DFT results

| crystal | space group | theory | volume [Å³ per atom] |
|---|---|---|---|
| BaLa4O6 | C2/m | DFT-r2SCAN | 17.9 |